DFT results

| crystal | symmetry | theory | remark | bulk-to-shear modulus ratio | longitudinal wave speed c_L [km s⁻¹] | sound velocity v_T (shear mode) [km s⁻¹] | mean acoustic wave velocity [km s⁻¹] | T_D [K] | minimum lattice thermal conductivity [W/m·K] |
|---|---|---|---|---|---|---|---|---|---|
| barium aluminum niobate | Fm-3m | DFT (r2SCAN) | - | 1.67 | 7.00 | 4.04 | 4.49 | 573 | 1.5 |
| YMgZn2 | P6_3/mmc | DFT (r2SCAN) | metallic, and in good metals electrons carry most of the heat | 1.42 | 4.99 | 3.01 | 3.32 | 364 | 0.83 |
| Ca6AuZn | I4/mmm | DFT (r2SCAN) | metallic, and in good metals electrons carry most of the heat | 1.74 | 3.80 | 2.17 | 2.41 | 224 | 0.44 |
| Cs2Cu2ZrTe4 | C222 | r2SCAN+rVV10 | - | 1.58 | 2.99 | 1.75 | 1.94 | 180 | 0.35 |
| ZrVMn | Imma | DFT (r2SCAN) | metallic, and in good metals electrons carry most of the heat | 1.78 | 5.27 | 2.98 | 3.32 | 387 | 0.96 |
| Li6Zr2O7 | C2/c | DFT (r2SCAN) | - | 1.65 | 7.71 | 4.47 | 4.96 | 676 | 1.9 |
| SrLa2Ni4Ga2 | C2/m | DFT (r2SCAN) | metallic, and in good metals electrons carry most of the heat | 3.20 | 4.00 | 1.88 | 2.11 | 232 | 0.59 |
| Sr2RhIr3 | R-3m | DFT (r2SCAN) | metallic, and in good metals electrons carry most of the heat | 2.61 | 4.25 | 2.14 | 2.40 | 268 | 0.67 |
| Mg2RuGa | P6_3/mmc | DFT (r2SCAN) | metallic, and in good metals electrons carry most of the heat | 2.32 | 5.26 | 2.76 | 3.08 | 353 | 0.89 |
| ordered SrTe0.25Se0.75 | P2/c | r2SCAN+rVV10 | - | 1.53 | 4.20 | 2.48 | 2.75 | 258 | 0.51 |
| Sc2NiAs2 | P6_3mc | DFT (r2SCAN) | metallic, and in good metals electrons carry most of the heat | 1.73 | 5.90 | 3.37 | 3.74 | 429 | 1.0 |
| V9Mn2 | C2/m | DFT (r2SCAN) | metallic, and in good metals electrons carry most of the heat | 3.93 | 6.49 | 2.83 | 3.19 | 409 | 1.2 |